Simulation summary

[WC] intermetallic ScCo2Ga2 in I4/mmm: density of states within about 0.4 eV of the Fermi level = 0.801 states/eV per atom
[HSE06+D3] PNBr2 in Cmc21: calculated band gap = 4.77 eV
[DFT (LDA)] CaIrPtGe2 in P4/nmm: density of states within about 0.4 eV of the Fermi level = 0.376 states/eV per atom
[r²SCAN+D3(BJ)] niobium sulfide (Nb2S3) in P2_1/m (remark: doubtful: the cell's symmetry or starting geometry may have kept it from a lower structure): density of states within about 0.4 eV of the Fermi level = 0.459 states/eV per atom